Simulation summary

Compound & Functional & Remark & log10 k$_∞$ at 100 °C (upper limit, k$_∞$ in cm³ molecule⁻¹ s⁻¹) & log10 k$_∞$ at 200 °C (upper limit, k$_∞$ in cm³ molecule⁻¹ s⁻¹) & log10 k$_∞$ at 300 °C (upper limit, k$_∞$ in cm³ molecule⁻¹ s⁻¹) & log10 k$_∞$ at 400 °C (upper limit, k$_∞$ in cm³ molecule⁻¹ s⁻¹) \\
\hline
NiCl$_2$ + CH$_3$CH$_2$OH → Ni(CH$_3$CH$_2$O)Cl + HCl (gas-phase protonolysis) & collision-limit rate theory on ωB97M-V//ωB97X-D3(BJ) & this method missed its lab check on rates; no saddle was found, and the real rate may be far lower & -16.8 & -15.2 & -14.2 & -13.4 \\
gas-phase ligand exchange ScCp2Cl + GeH4 → ScHCp2 + GeH3Cl & collision-limit rate theory on r2SCAN-D4//ωB97X-D3(BJ) & not checked against measurements; no saddle was found, and the real rate may be far lower & -30.8 & -26.1 & -23.0 & -20.8 \\
gas-phase ligand exchange Ta((CH3)3CN)(N(CH3)2)3 + AlH(CH3)2 → TaH((CH3)3CN)(N(CH3)2)2 + Al(N(CH3)2)(CH3)2 & collision-limit rate theory on ωB97M-V//ωB97X-D3(BJ) & not checked against measurements; no saddle was found, and the real rate may be far lower; the pair may be trapped as a complex & -9.5 & -9.5 & -9.4 & -9.4 \\
ligand-exchange pathway from HfHF$_3$ + BH$_3$ to HfH$_2$F$_2$ + BH$_2$F in the gas phase & collision-limit rate theory on r2SCAN-D4//ωB97X-D3(BJ) & not checked against measurements; no saddle was found, and the real rate may be far lower; the pair may be trapped as a complex & -20.6 & -18.0 & -16.3 & -15.1 \\
Hf(OH)F$_3$ + H$_2$O → Hf(OH)$_2$F$_2$ + HF (gas-phase protonolysis) & collision-limit rate theory on CCSD(T)//ωB97X-D3(BJ) & the same calculation in ωB97M-V missed its lab check on rates; no saddle was found, and the real rate may be far lower & -15.0 & -13.7 & -12.8 & -12.1 \\